Calculated properties

C<sub>4</sub>H<sub>6</sub>I<sub>2</sub>N<sub>2</sub>Zn (space group Cmcm), under 0.5 GPa pressure / rVV10 / calculated direct band gap 3.591 eV